Calculated properties

1. Zn3Ni4 (R-3, no. 148): r2SCAN meta-GGA (remark: elastically unstable) crystallographic density Dx 8.98 g cm⁻³
2. AuCo4La8 (C2/m, no. 12): r2SCAN meta-GGA N(EF) 0.75 per eV per atom